DFT results

(100) face of bcc tungsten carrying 8.1 F atoms/nm² annealed from a random as-deposited configuration, averaged over 2 independent structures, in-plane cell area 161 Å² by r²SCAN + Boltzmann transport (remark: this method missed its lab check; the bare face reconstructs in this cell) => degree of diffuse electron scattering, 1 - p (0 when purely specular) 0.684, surface-scattering contribution to the resistivity–thickness product per surface, thick-film limit 13.31 μΩ cm nm
P63mc 4H-SiC with 2.78% N occupancy of the Si sublattice (1.3×10²¹ cm⁻³), periodic array of neutral dopants, site beside 4 C (quasi-cubic), at the undoped r2SCAN lattice, lowest competing form, moved to the site beside 4 C (hexagonal), site symmetry m by r²SCAN (remark: not checked against measurements) => energy relative to the preferred form with site symmetry m 0.02 eV, mean radius R1 of the first coordination shell of N 1.808 angstrom, d_min(N–NN) 1.599 angstrom, longest first-neighbour distance around the nitrogen atom 2.431 angstrom, distance of N from the ideal lattice position 0.33 angstrom, net magnetic moment per dopant 1 Bohr magnetons
gas-phase reaction Ti(NEtMe)4 → Ti(NHMe)(NEtMe)3 + C2H4 by transition-state theory on r²SCAN-D4//PBE0-D3(BJ) (remark: not checked against measurements) => log10 of the high-pressure-limit unimolecular rate constant k∞ in s⁻¹ at 200 °C -15.8, log10 of the high-pressure-limit unimolecular rate constant k∞ in s⁻¹ at 300 °C -10.7, log10 of the high-pressure-limit unimolecular rate constant k∞ in s⁻¹ at 400 °C -7.2
Si(111):H (one H per top-layer Si), reaction Si-H* + Si2Cl6 → Si-Si(SiCl3)Cl2* + HCl (ligand exchange on a hydrogen-ended surface; SiCl3 = trichlorosilyl), slab area 1.15 nm² per cell by r²SCAN+rVV10 (remark: its k-points omit Γ, so the gap may be too wide) => lowest unoccupied energy level of the product slab with respect to vacuum, without any gaseous by-product -4.04 eV
HfAl in Cmcm, no. 63, off-stoichiometric, +0.2 at.% Hf by PBEsol + transition-state theory with r²SCAN vibrations (remark: the same calculation in r2SCAN missed its lab check on diffusion in compounds; a lower path may exist) => diffusion activation energy Q in the a direction at 300 °C for net transport of entire formula units (not tracer diffusion) 3.22 eV, log10 of the mass-transport (not tracer) diffusion coefficient of whole formula units in cm²/s at 100 °C along the a axis -46.0, log10 of the mass-transport (not tracer) diffusion coefficient of whole formula units in cm²/s at 300 °C along the a axis -30.8, log10 of the mass-transport (not tracer) diffusion coefficient of whole formula units in cm²/s at 400 °C along the a axis -26.6
BN in F-43m, interstitial Mg, charge +2, no free-carrier scattering, 1e20 defects/cm³ by HSE06 (partly with r²SCAN force constants) + T-matrix and Boltzmann transport (remark: the same calculation in r2SCAN missed its lab check on dopants that give free carriers; the defect's scattering is probably a little low; from a small supercell, whose images affect the defect strongly) => lattice thermal conductivity κL at 300 K with the defect modeled as a massless force-constant perturbation 367 W/m·K
free-standing Hf0.5Zr0.5O2 slab (parent phase: tetragonal P42/nmc, orientation: (101), cation layers: 5), indices based on a 3.6 × 3.6 × 5.2 Å unit cell, alternating Hf/Zr layers, 1 extra O (peroxo) per 45 Å² on each side by one-shot HSE06 on r²SCAN+rVV10 orbitals and geometries (remark: not checked against measurements; the k-mesh can miss a band edge) => ionisation energy (mean of both faces) 7.71 eV, electron affinity E_vac − EC (avg. of both sides) 2.88 eV, computed E_gap (counting any surface states) 4.8 eV
bare (0001)-oriented ruthenium surface, ordered monolayer of the thiol C8H18S (R-SH → RS* + ½ H2, R = octyl), coverage 4.54 molecules nm⁻², 2 per surface cell by rev-vdW-DF2 (remark: this kind of calculation missed its lab check) => ML thickness (top atom of uncoated substrate to top atom of film, leaving out H) 10.1 angstrom